Simulation summary

## SrFe2AsP (space group I4mm)
r2SCAN results
states at the Fermi level: 0.10 per eV per atom

## SnF3 (space group P4_2/mcm)
r2SCAN results
hole mass (in the ab plane): 1.1 m_e
hole mass (along c): 1.1 m_e

## Sr2GaSnBi (space group Pmmn)
r²SCAN+rVV10 results
elastic constant (C44): 23.2 GPa
elastic constant (C55): 6.8 GPa
elastic constant (C66): 23.7 GPa

## LaY2Mg3 (space group P4/mmm)
r2SCAN results
colour CIELAB (L*): 79
colour CIELAB (a*): 2
colour CIELAB (b*): -1
colour CIELAB (C*): 2